Computed values

Task: estimate the r2SCAN+rVV10 shifted to the HSE06 gap result for TeSe2 (space group P21, monoclinic).
Answer: calculated energy difference ΔE (absorption onset minus band gap) 0.31 eV, direct absorption onset at α = 10 μm⁻¹ 1.91 eV, coefficient of direct absorption for 589 nm light 23 per μm and maximum theoretical PV efficiency for a 0.5-micrometer-thick absorber (direct absorption only) 22.5 %

Q: What does r2SCAN shifted to the HSE06 gap give for La2AcGaN4 (space group Cmcm, orthorhombic)?
A: The calculated energy difference ΔE (absorption onset minus band gap) is 0.58 eV, the direct absorption onset at α = 10 μm⁻¹ is 3.17 eV, the coefficient of direct absorption for 589 nm light is 2.4 per μm and the maximum theoretical PV efficiency for a 0.5-micrometer-thick absorber (direct absorption only) is 16.1 %.